Computed values

monoclinic Tl2Cu2HfS4(010) surface (space group C2/m), 3.7 Å thick film
functional: DFT-PBEsol
γ_surf: 0.40 J m-2